First-principles data

Task: estimate the ωB97M-V//PBE0-D3(BJ) result for the gas-phase reaction Ta(OH)2 → Ta(OH) + OH (remark: not checked against measurements; spin-contaminated; a ground state's spin is unsure; spin-orbit coupling is treated only roughly).
Answer: BDE_298 557.9 kJ/mol, reaction Gibbs energy, ΔrG, at T = 298 K and p = 1 bar 515 kJ/mol, reaction Gibbs energy, ΔrG, at T = 500 K and p = 1 bar 486 kJ/mol and reaction Gibbs energy, ΔrG, at T = 700 K and p = 1 bar 458 kJ/mol

Task: estimate the r²SCAN-D4//PBE0-D3(BJ) result for the gas-phase reaction IrCp(CO)(PF3) → IrCp(CO) + PF3 (remark: not checked against measurements; a ground state's spin is unsure).
Answer: BDE_298 287.7 kJ/mol